crystal; case; functional; remark; result
w-ZnO:Cd with Cd at 8.33% of cation sites; -1% biaxially strained (0001) film, disorder represented by a single Zn44Cd4O48 SQS, concerted polarization flip through the flat-layered hexagonal structure; DFT-LDA; not checked against measurements; "switching barrier 313.1 meV per formula unit; energy of the reversed state relative to the start, with the dopants left in place 0.0 meV per formula unit; spontaneous polarization (half the charge switched along c) 90.7 μC/cm²"
polar orthorhombic (Pca21) Hf0.5Zr0.5O2 with Sr on 3.12% of the cation sites and compensating vacancies on 1.56% of the O sites; (111) film at +2% biaxial strain, one quasi-random Zr16Hf15SrO63 cell, uniform polarization reversal with the polar and spacer layers swapping roles; DFT (PBEsol); "not checked against measurements; another path to the same state is lower"; switching barrier 68.9 meV per formula unit